First-principles data

At the transition-state theory on rev-vdW-DF2//r2SCAN+rVV10 level, the reaction SiH2Cl2(g) → SiHCl2* + H* (dissociative adsorption; SiHCl2 goes to the P atom and H to the Ge atom) at the two atoms of one dimer (bare Ge and bare P) on clean germanium (001) surface with a 2×1 reconstruction (periodic surface cell, 2.56 nm²) (remark: r2SCAN+rVV10 missed its lab check on barriers) shows a common logarithm of the barrier-crossing frequency per free site, in s⁻¹, from the gas at 1 Torr and 300 °C of 0.4, a common logarithm of the barrier-crossing frequency per free site, in s⁻¹, from the gas at 1 Torr and 400 °C of 0.4, a common logarithm of the barrier-crossing frequency per free site, in s⁻¹, from the gas at 1 Torr and 500 °C of 0.5, a log10 k_ads→TS (k in s⁻¹) at 300 °C of 7.9, a log10 k_ads→TS (k in s⁻¹) at 400 °C of 8.4 and a log10 k_ads→TS (k in s⁻¹) at 500 °C of 8.8.

At the r2SCAN level, an O vacancy near the interface of SiO2 on Si3N4 (0.2 Å into the amorphous Si3N4 from interface 1, at a site bonded to 2 Si) (remark: one site in one model; one charge is only metastable; the glass itself may hold the carrier; the defect moves or rebonds away from this site; not converged with the cell's size; the same calculation in HSE06 missed its lab check) shows an Et − Ev (+2/+1), a-Si3N4 of -0.29 eV and an Et − Ev (+2/0), a-Si3N4 of -0.80 eV.

According to r2SCAN + spin-orbit coupling, Ru3Sn7 [Im-3m] (DFT-r2SCAN optimised crystal structure) has a ρ₀λ figure of merit in the constant-mean-free-path approximation of 27.9 ×10⁻¹⁶ Ω m².

At the PBE0-D3(BJ)/SMD//B3LYP-D4 level, the Si–Si cleavage step in silicon wet etching by aqueous HF with H3O⁺ (cluster model SiH2(SiH3)-SiH3) (extra explicit H2O: 3, etchant: 1 mol/L, preassociated, pathway: direct, no adduct) (remark: this method missed its lab check) shows an overall free-energy barrier ΔG‡ (25 °C, largest climb from the reactants or any earlier minimum) of 140.4 kJ/mol and a log₁₀(k_TST/s⁻¹) per bond (25 °C, [preassociated etchant] = 1 M) of -11.8.

At the transition-state theory on RPBE//r2SCAN+rVV10 level, the etch step (*O)2SiF2 + HF(g) → (*O)SiF3 + *OH (HF breaking the Si-O back bond, with a neighbouring group of the surface as the proton's relay) on amorphous SiO2 with an OH coverage of 4.1 nm⁻² (initial bond lengths at one Si site: Si–F 1.58 and 1.58 Å, Si–O 1.59 and 1.61 Å, cell area 1.45 nm²) (remark: r2SCAN+rVV10 missed its lab check on barriers; one patch of a glass that a learned potential made; one site of one small amorphous model; the surface is metastable, as it has a lower form) shows a log10 of the gas-surface reaction rate per open site in s⁻¹ at 1 Torr and 25 °C, gas phase as the initial state of -31.2, a log10 of the gas-surface reaction rate per open site in s⁻¹ at 1 Torr and 250 °C, gas phase as the initial state of -16.8, a log10 of the gas-surface reaction rate per open site in s⁻¹ at 1 Torr and 600 °C, gas phase as the initial state of -9.2, a log10 k_ads→TS (s⁻¹) at 25 °C, adsorbed state as reactant of -25.7, a log10 k_ads→TS (s⁻¹) at 250 °C, adsorbed state as reactant of -9.3 and a log10 k_ads→TS (s⁻¹) at 600 °C, adsorbed state as reactant of -0.7.

At the PBE0-D3(BJ) level, the gas-phase reaction Fe(CO)4(PF3) → Fe(CO)3(PF3) + CO (remark: this method missed its lab check) shows a bond dissociation energy at 298 K (as an enthalpy) of 160.3 kJ/mol and a ΔS(298 K, 1 bar) for the reaction of 175 J/(mol K).

According to r2SCAN+rVV10, ZnS (wurtzite), Ca content 16.7% of cation sites (no applied stress, one SQS realization with cell contents Zn40Ca8S48) has a mean Bader charge on Zn atoms of 0.97 e, a mean Bader charge on Ca atoms of 1.51 e and a mean Bader charge on S atoms of -1.06 e.

According to r2SCAN+rVV10, gallium-doped tetragonal Hf0.5Zr0.5O2 (space group P42/nmc) with Ga on 6.25% of its cation sites and compensating vacancies on 1.56% of its O sites (film constrained in plane to the (111) net of the polar phase, biaxially strained by -2%, own lowest-energy orientation, alloy modeled by one Hf15Zr15Ga2O63 SQS) (remark: the tetragonal cell is distorted, and is tetragonal only on average) has an effective coordination number of O of 3.2 and a mean bond distance of O to its bonded neighbours of 2.116 Å.

At the optB88-vdW//rev-vdW-DF2 level, MoI_ads on molybdenum (110) (remark: the same calculation in rev-vdW-DF2 missed its lab check; some starts fell apart, so it may be short-lived) shows a ΔEf (vs. Mo(s), HI(g), H2(g)) of -1.51 eV.

According to PBEsol ΔSCF on r2SCAN+rVV10 geometries, a Si atom (in Cl3Si; bonded to 3 Cl, and to 2 O of the surface) of the adsorbed product of the step O-H* + SiCl4 → O-SiCl3* + HCl on hydroxylated monoclinic HfO2(-111) surface (2.3 terminal OH/nm², 2.3 bridging OH/nm²) (areal coverage of 0.76 per square nanometer) (remark: not checked against measurements; the product may have lower forms) has a Si 2p3/2 core-level shift with respect to Si bound to 4 Cl atoms in gaseous SiCl4 of -2.53 eV.

At the RPBE//rev-vdW-DF2 level, RuO2_ads on ruthenium (10-15) (remark: the same calculation in rev-vdW-DF2 missed its lab check) shows an adsorption energy, with more negative values meaning stronger binding of -5.17 eV and a ΔEf (vs. Ru(s), H2O(g), H2(g)) of 0.10 eV.

At the ωB97M-V with measured sublimation enthalpies and rev-vdW-DF2's formation energy of the solid level, the reaction 3 Rh(CH2CHCH2)3(g) + 4 SiH3N(CH3)2(g) → Rh3Si4(s) + 9 CH3CHCH2(g) + 4 CH3NCH2(g) + 7/2 H2(g) (remark: this method missed its lab check) shows a ΔH(298 K) of reaction of -7.42 eV.

According to r2SCAN, the antiphase boundary on (0 0 1) with displacement vector 1/2[1 0 0] in fluorite NiSi2 has an excess volume per area, ΔV/A of -0.13 Å, a nearest-neighbor Si-Si distance (shortest) of 2.27 Å, a minimum Si-Ni internuclear distance of 2.28 Å and a nearest-neighbor Ni-Ni distance (shortest) of 2.62 Å.

According to rev-vdW-DF2 on r2SCAN+rVV10 geometries, the reaction Si-N + HF → Si-F + H-N of one molecule with one Si-N bond in amorphous SiOCN with 11% H (modelled as Si40O40N18C10H14) (at one 1.73 Å bond picked for a low transition state, with the attacked Si bonded to 2 O, 1 N and 1 C, and the leaving N to 3 Si at angles of 107° and 135° to the bond) (remark: not checked against measurements; the glass is a bond-switching model) has an insertion energy of the intact molecule from the gas phase to a site beside the bond in the empty glass of -0.55 eV.

According to rev-vdW-DF2//r2SCAN+rVV10, HCl/hydroxylated bixbyite Y2O3(111), bridging OH density 3.1 nm⁻² (adsorbed as the whole molecule, 0.52 per square nanometre) (remark: not checked against measurements; at best metastable, as a reacted form is lower in r2SCAN+rVV10) has an Ead (negative values indicate attraction to the surface) of -0.29 eV.

According to rev-vdW-DF2, Hacac adsorbed on Al/Ir-terminated IrAl(110) (Hacac: acetylacetone (enol)) (remark: this method missed its lab check) has an adsorption energy, with more negative values meaning stronger binding of -1.51 eV and an E_f [CH4(g)/H2O(g)/H2(g) reference] of 3.78 eV.

According to binary-encounter-Bethe (BEB) theory on Hartree-Fock orbitals with an ωB97M-V threshold, gaseous AgS (name: silver monosulfide) (remark: not checked against measurements; Hartree-Fock's electronic state may differ from DFT's) has a ⟨σ_ion v⟩ for Maxwellian electrons at kT_e = 2 eV of 6.4e-16 m³/s, a ⟨σ_ion v⟩ for Maxwellian electrons at kT_e = 3 eV of 3.9e-15 m³/s, a ⟨σ_ion v⟩ for Maxwellian electrons at kT_e = 5 eV of 1.9e-14 m³/s and a ⟨σ_ion v⟩ for Maxwellian electrons at kT_e = 10 eV of 8e-14 m³/s.

At the ωB97X-D3(BJ) level, the gas-phase oxidative addition Ni(CO)3 + NH3 → NiH(NH2)(CO)3 (remark: a species has a lower, rearranged form) shows a Hirshfeld charge on Ni in the product of 0.02 e.

According to r2SCAN+rVV10//rev-vdW-DF2, TiCpCl3 adsorbed on Si-terminated TiSi(210) (axes b < c < a) (remark: the same calculation in rev-vdW-DF2 missed its lab check on binding energies) has a free energy of adsorption with harmonic vibrational contributions at 200 °C and 10 Pa of -0.65 eV, a free energy of adsorption with harmonic vibrational contributions at 300 °C and 10 Pa of -0.36 eV and a free energy of adsorption with harmonic vibrational contributions at 400 °C and 10 Pa of -0.07 eV.

At the ωB97M-V//ωB97X-D3(BJ) level, dissociative attachment of an electron to an isolated Zn(CF3) molecule yielding CF3⁻ and atomic Zn (remark: not checked against measurements) shows a thermochemical reaction threshold ΔE(0 K) of -1.10 eV.

At the HSE06+D3(BJ) level, a singly coordinated O bonded to one Al near the a-Al2O3/monolayer WSe2 interface (1.2 Å into the amorphous Al2O3 from interface 2, Fermi level at the VBM of monolayer WSe2, against H2 molecules) (remark: one site in one model; not converged with the cell's size; not checked against measurements) shows an E_f from the H-passivated site, q = +1 of 3.73 eV.

According to HSE06, W on Ga's site in β-Ga2O3 [C2/m] (charge +2, spin 1/2, on the Ga site with 6 O at a mean 2.00 Å, about Cs symmetry, nucleus: W with 6 O at 1.91 to 2.07 Å, part of the defect and with the most spin) (remark: transition-metal guests' couplings missed their lab check; much of the isotropic part may be the PAW potential's error; the PAW potential made test molecules' isotropic parts too large; the orbital term is left out, and may be large; the isotropic part lacks core polarization; in a test radical the isotropic part was over 25% off the all-electron value) has an A_iso(¹⁸³W) of -131 MHz.

According to rev-vdW-DF2, Co(CH2CCH2)_ads on cobalt (0001) has a shortest bond from adsorbate Co to surface Co of 2.23 Å, a shortest C–Co bond length between adsorbate and surface of 1.95 Å, a max. C-H bond length (adsorbate) of 1.12 Å, a length of the Co–C bond in the adsorbed state of 1.90 Å and a d(C–C) in the adsorbate of 1.46 Å.

According to r2SCAN on HSE06 geometries, Se at a substitutional site (SeSi) in diamond cubic Si [Fd-3m] (charge +1, spin 1/2, about Td symmetry, nucleus: Si with 4 Si at 2.34 to 2.36 Å, 2.34 Å from the atom with the most spin, mean of 12 alike) (remark: the isotropic part lacks core polarization) has an isotropic hyperfine constant a(²⁹Si) of 6.05 MHz and a ²⁹Si dipolar hyperfine coupling T (A∥ = a_iso + 2T) of 0.36 MHz.

At the HSE06 level, the F-F pair (F_i–F_i) in bixbyite In2O3 [Ia-3] (charge -1, spin 1/2, about C1 symmetry, nucleus: O with 4 In at 2.13 to 2.20 Å, 2.67 Å from the atom with the most spin) shows an isotropic ¹⁷O HFCC of -7.62 MHz, a uniaxial hyperfine constant b of the oxygen-17 nucleus (A∥ = a + 2b) of -8.62 MHz, a CQ(¹⁷O) of 1.30 MHz, an electric field gradient asymmetry parameter of 0.80, a spin-up minus spin-down electron count in the atom's Voronoi cell of 0.046 electrons and a s-orbital spin population in the atom's PAW sphere of 0.001 electrons.

At the r2SCAN+rVV10 level, Si(nPr)(OMe)3 adsorbed on TiN(111), with a full layer of NH in the places of the next N (adsorbed as the whole molecule, 0.68 per square nanometre) (remark: not checked against measurements; an idealized termination) shows an Ead (negative values indicate attraction to the surface) of -0.76 eV.

At the r2SCAN-D4/SMD//B3LYP-D4 level, the aqueous cleavage of the B-O bond of [B(OH)2F-OSiH3]⁻ (a cluster model of borosilicate glass) by water (3 further explicit waters, in pure water, dissociative path) (remark: this method missed its lab check; the change with temperature is unreliable) shows a log10(k_Eyring/s⁻¹) per bond at 80 °C in pure water of 4.3 and a log10(k_Eyring/s⁻¹) per bond at 160 °C in pure water of 4.4.

At the PBEsol on HSE06 geometries level, N on O's site next to interstitial H in HfSiO4 [I41/amd] (charge -1, spin 1/2, about C1 symmetry, nucleus: Hf with 8 O at 2.18 to 2.31 Å, with the most spin) (remark: hardly checked against measurements for such a metal; this charge is never the stable one; not a gapped ground state in this method; the orbital term is left out, and may be large; the isotropic part lacks core polarization) shows an A_iso(¹⁷⁷Hf) of -50.6 MHz and a dipolar ¹⁷⁷Hf hyperfine coupling constant T (A∥ = a_iso + 2T) of -12.0 MHz.

At the HSE06 on r2SCAN geometries level, an O atom (bonded to 2 Ga and 1 Zn; 3.42 Å from the defect) at an O vacancy holding one H (charge +1; as H on metal; the missing O was bonded to 1 Ga and 2 Zn; nearest metals Zn at 1.9 Å, Zn at 2.1 Å, Ga at 2.1 Å, Zn at 2.8 Å and In at 3.3 Å) in InGaZnO4 in the amorphous phase (remark: such values missed their lab check; a learned potential made the glass; includes a lasting rearrangement of the glass) shows a C_Q(¹⁷O) of 5.01 MHz.

At the harmonic transition-state theory on rev-vdW-DF2 level, N(CH3)2 group transfer from adsorbed Al(N(CH3)2)(CH3O) to the Al-terminated Al3Ta(110) surface leaving adsorbed Al(CH3O) (remark: this method missed its lab check on barriers) shows a log10 k_fwd (s⁻¹) at 200 °C of 2.9, a log10 k_fwd (s⁻¹) at 300 °C of 4.8, a log10 k_fwd (s⁻¹) at 400 °C of 6.1 and a log10 of the reverse rate coefficient in s⁻¹ per surface site at 300 °C, for unit coverages of the reacting species of 8.9.

According to HSE06, the vacancy-vacancy pair (VN–VGa) in wurtzite GaN (charge -1, spin 1/2, about C1 symmetry, nucleus: Ga with 4 N at 1.85 to 1.98 Å, 3.87 Å from the atom with the most spin) (remark: the isotropic part lacks core polarization) has a Fermi contact term for ⁶⁹Ga of -6.84 MHz and an anisotropic part (A∥ − a_iso)/2 of the ⁶⁹Ga hyperfine interaction of 0.30 MHz.

According to B2GP-PLYP-D3(BJ)//ωB97X-D3(BJ), dissociative electron attachment to gas-phase TeCl(SH) forming SH⁻ and TeCl (remark: not checked against measurements) has a thermochemical reaction threshold ΔE(0 K) of 0.00 eV.